{"formula": "ZnCd₂PbSe₄", "sg": "P1, No. 1", "xc": "r2SCAN meta-GGA", "hole eff. mass (directional harmonic avg.) [m_0]": 0.596, "ΔE relative to the Pm ordered structure (62% unlike pairs) [meV per atom]": -9.230}
{"formula": "C₉H₄Cl₃IO", "sg": "P-1, No. 2", "case": "pressurized to 3 GPa", "xc": "rVV10", "hole eff. mass (directional harmonic avg.) [m_0]": 2.226}
{"formula": "CO", "sg": "Pnma, No. 62", "case": "pressurized to 1 GPa", "xc": "DFT-LDA", "remark": "doubtful", "hole eff. mass (directional harmonic avg.) [m_0]": 4.122}
{"formula": "PbZn2O3", "sg": "Immm", "xc": "DFT-LDA", "hole eff. mass (directional harmonic avg.) [m_0]": 0.744, "polycrystalline shear modulus in the Voigt-Reuss-Hill approximation [GPa]": 60.43, "VRH-averaged elastic modulus E [GPa]": 160.6, "Poisson's ratio (Hill)": 0.329, "polycrystalline longitudinal sound velocity [km/s]": 5.173}
{"formula": "NaNbS2", "sg": "P-6m2", "case": "-3% biaxial strain in the (0001) plane, other dimensions held", "xc": "GGA-PBEsol", "remark": "doubtful", "hole eff. mass (directional harmonic avg.) [m_0]": 0.716}
{"formula": "K₂Se₅", "sg": "C2/m, No. 12", "xc": "MGGAC", "hole eff. mass (directional harmonic avg.) [m_0]": 0.569}
{"formula": "Sc₃InN₄", "sg": "R3m, No. 160", "case": "(0001) biaxial strain, ε = +2.4%", "xc": "GGA-PBEsol", "hole eff. mass (directional harmonic avg.) [m_0]": 0.647, "strain energy [meV per atom]": 12.89, "average of the two in-plane principal stresses (tension taken as positive) [GPa]": 5.916}
{"formula": "Zn₄HgSeTe₄", "sg": "Cm, No. 8", "xc": "GGA-PBEsol", "hole eff. mass (directional harmonic avg.) [m_0]": 0.381}
{"formula": "Mg4Bi2O", "sg": "I4/mmm", "xc": "r2SCAN meta-GGA", "remark": "doubtful: the gap is so narrow that the bands may be inverted", "hole eff. mass (directional harmonic avg.) [m_0]": 0.277}
{"formula": "GaAlRb₂S₄", "sg": "C2, No. 5", "xc": "TASK", "remark": "doubtful: the cell may not be fully relaxed", "hole eff. mass (directional harmonic avg.) [m_0]": 2.311}
{"formula": "C₇H₄BrNSe", "sg": "P2₁, No. 4", "xc": "r2SCAN+D3(BJ)", "remark": "doubtful", "hole eff. mass (directional harmonic avg.) [m_0]": 3.747}
{"formula": "CdHg3Zn4S8", "sg": "P3m1", "xc": "r2SCAN meta-GGA", "hole eff. mass (directional harmonic avg.) [m_0]": 0.397, "polycrystalline shear modulus in the Voigt-Reuss-Hill approximation [GPa]": 22.07, "VRH-averaged elastic modulus E [GPa]": 59.59, "elastic tensor component C11 [GPa]": 92.14, "elastic tensor component C12 [GPa]": 50.72}
{"formula": "SO₂Cl₂", "sg": "Fdd2, No. 43", "xc": "HSE06+D3", "remark": "doubtful", "hole eff. mass (directional harmonic avg.) [m_0]": 7.949}
{"formula": "InScSe₃", "sg": "P2₁/m, No. 11", "xc": "DFT-LDA", "hole eff. mass (directional harmonic avg.) [m_0]": 0.416}
{"formula": "SnIn₂NiO₆", "sg": "R3, No. 146", "xc": "HSE06 hybrid DFT", "hole eff. mass (directional harmonic avg.) [m_0]": 2.123, "largest atomic spin magnetic moment [μ_B]": 1.758}
{"formula": "C₄H₄TlI₃N₂", "sg": "P-1, No. 2", "xc": "r2SCAN+D3(BJ)", "remark": "doubtful", "hole eff. mass (directional harmonic avg.) [m_0]": 2.953}
{"formula": "cubic CaSiO₃ perovskite", "sg": "Pm-3m, No. 221", "case": "uniaxial [001] strain of -3%", "xc": "PBEsol+D3", "hole eff. mass (directional harmonic avg.) [m_0]": 0.862, "strain energy [meV per atom]": 8.828, "axial stress under uniaxial loading (tensile positive) [GPa]": -10.69}
{"formula": "alpha-SnS", "xc": "r2SCAN meta-GGA", "hole eff. mass (directional harmonic avg.) [m_0]": 0.563, "measured": "hole mass 0.95 m_e (orthorhombic, density-of-states)"}
{"formula": "HfSi₃C₄", "sg": "P-43m, No. 215", "case": "Imm2-ordered, unlike-pair fraction 50%", "xc": "AK13", "hole eff. mass (directional harmonic avg.) [m_0]": 0.885, "median optical transition energy E_med [eV]": 6.211}
{"formula": "SnTeS₄", "sg": "P2/m, No. 10", "case": "+3% shear, axes [100] and [010]", "xc": "r2SCAN+D3(BJ)", "remark": "doubtful", "hole eff. mass (directional harmonic avg.) [m_0]": 0.584}
{"formula": "AlIn₂BN₄", "sg": "Amm2, No. 38", "xc": "GGA-PBEsol", "hole eff. mass (directional harmonic avg.) [m_0]": 0.198, "median optical transition energy E_med [eV]": 5.511}
{"formula": "Zr₂SOH₂Br₂", "sg": "Pm, No. 6", "xc": "DFT-LDA", "hole eff. mass (directional harmonic avg.) [m_0]": 0.917}
{"formula": "NbAgRb₂O₄", "sg": "I-42m, No. 121", "xc": "GGA-PBEsol", "hole eff. mass (directional harmonic avg.) [m_0]": 1.907}
{"formula": "SiSn", "sg": "F-43m", "case": "+1.5% biaxial strain in the (111) plane", "xc": "GLLB-SC", "hole eff. mass (directional harmonic avg.) [m_0]": 0.100}